Calculated properties

- m-HfO2, C_i, total magnetization (μB): 1 for q = -3, 0 for q = -4, metastable minimum for q = -4: r2SCAN (remark: one charge is never the lowest (negative U); the same atoms are lower as another defect) configuration coordinate displacement ΔQ for the -3/-4 transition 7.57 amu^½ Å, maximum atomic displacement between charge states -3 and -4 0.44 Å